Simulation summary

formula  space group  case  functional  calculated electronic band gap [eV]  experiment
ZrO2  P42/nmc  -  TM  4.10  band gap 5.8 eV (tetragonal)
Hg3In3As2PSe3  Cm, no. 8  +3% (010) biaxial strain  LDA  0.00  -
Ba2PbGeO6  P21, no. 4  -  DD-PBE0  4.23  -
Ca2SeF2  Fmmm, no. 69  -  r2SCAN+SOC  3.23  -
Ag2Cu2TiS4  I-42m, no. 121  -  evGW0@r2SCAN  2.19  -
YZrIr2Al  I-4m2, no. 119  under uniaxial strain of -1.2% in the [001] direction  GGA-PBEsol  0.00  -
LuC3O6H3  R3m  -  r²SCAN  4.48  -
SrSnP2O8  C2/m  -  DD-RSH-CAM  8.38  SrSnP2O8 (phase not stated): optical gap 3.76 eV (UV absorption edge, UV-Vis absorption)
Ga4SiO8  C2/m, no. 12  +4.5% (001) biaxial strain  r²SCAN  2.72  -
B6NP5  Pmm2, no. 25  -  GGA-PBEsol  0.75  -
SrSc2HfO6  P-3m1, no. 164  -  HSE  4.84  -
ordered ZnS0.4Se0.2Te0.4  R3m, no. 160  under uniaxial strain of +0.5% in the [1-100] direction  AM05  0.48  -